First-principles data

| formula | symmetry | case | functional | remark | surface energy [J/m²] |
|---|---|---|---|---|---|
| Sr3In2P4(001) surface | Pnnm, orthorhombic | 8.6 Å thick | LDA | doubtful: it includes the strain energy of another functional's geometry | 0.90 |
| Ti6RhCu(100) surface | I4/mmm, tetragonal | 6.4 Å thick | HISS | doubtful: it includes the strain energy of another functional's geometry | 2.00 |
| CuAu5Sn4 | I4 | (110) surface, 11.8 Å film | HSE06 | doubtful: it includes the strain energy of another functional's geometry | 0.48 |
| Ta5Fe(101) surface | P4/mmm, tetragonal | 12.1 Å thick | AM05 | doubtful: it includes the strain energy of another functional's geometry | 3.13 |
| La3Ag2Zn(110) surface | P4/mmm, tetragonal | 10.6 Å thick | PET-OMAD-S (machine-learned potential) | - | 0.72 |
| Sr2Ir2CuSi3(010) surface | Amm2, orthorhombic | 6.3 Å thick | PET-OMat-S (machine-learned potential) | - | 1.16 |
| tin dioxide(001) surface | Fd-3m, cubic | 11.2 Å thick | SevenNet-l3i5 (machine-learned potential) | - | 0.82 |
| Hf2TaRu(110) surface | P4/mmm, tetragonal | 6.8 Å thick | MS1 | doubtful: it includes the strain energy of another functional's geometry | 2.20 |
| MgHgZnTe3(010) surface | Cm, monoclinic | 8.9 Å thick | BEEF-vdW | doubtful: it includes the strain energy of another functional's geometry | 0.25 |
| CsRbH2Cl4(100) surface | I422, tetragonal | 10.7 Å thick | HISS+SOC | doubtful: it includes the strain energy of another functional's geometry | 0.08 |
| PtCuZn3(001) surface | C2/c, monoclinic | 4.3 Å thick | PET-OMat-S (machine-learned potential) | - | 0.91 |
| BaOsF6(11-20) surface | R-3, rhombohedral | 7.5 Å thick | PBEsol | - | 0.18 |
| titanium arsenide(001) surface | P213, cubic | 7.5 Å thick | MACE-MPA-0 (machine-learned potential) | - | 0.52 |
| barium disulfide(010) surface | C2/c, monoclinic | 9.4 Å thick | rev-vdW-DF2 | doubtful: it includes the strain energy of another functional's geometry | 0.76 |
| CoCu8 | I4/mmm | (001) surface, 7.1 Å film | vdW-DF-C09 | doubtful: it includes the strain energy of another functional's geometry | 2.41 |
| CoPt3Ni2(100) surface | C2/m, monoclinic | 19.4 Å thick | r²SCAN | - | 1.67 |
| Ni8Sb(100) surface | I4/mmm, tetragonal | 11.3 Å thick | r²SCAN | doubtful: it includes the strain energy of another functional's geometry | 2.26 |
| BaAgBi(11-20) surface | P-6m2, hexagonal | 9.7 Å thick | vdW-DF2 | doubtful: it includes the strain energy of another functional's geometry | 0.55 |
| ordered AlP0.5Sb0.5(010) surface | Pmc21, orthorhombic | 14.2 Å thick | SCAN+rVV10 | doubtful: it includes the strain energy of another functional's geometry | 0.77 |
| Tc2P3 | C2/m | (100) surface, 20.4 Å film | MACE-MPA-0 (machine-learned potential) | - | 1.01 |
| Ag2GeS2Se | Cmc21 | (100) surface, 17.7 Å film | HSE06 | - | 0.13 |
| B19′ NiTi(001) surface | - | 13.9 Å thick | r2SCAN+rVV10 | doubtful: it includes the strain energy of another functional's geometry | 2.11 |
| B2PAs(110) surface | I-42d, tetragonal | 9.8 Å thick | HISS | doubtful: it includes the strain energy of another functional's geometry | 1.99 |
| In3AlO6 | P-6m2 | (11-20) surface, 3.4 Å film | SevenNet-0 (machine-learned potential) | - | 0.69 |